TaNb2RuN4 in #156 by AM05 → density of states N(E) averaged over approximately EF ± 0.2 eV 0.471 states/eV per atom
ZrRuRhGa in #216 by DFT (PBEsol) → enthalpy of formation -0.77 eV atom⁻¹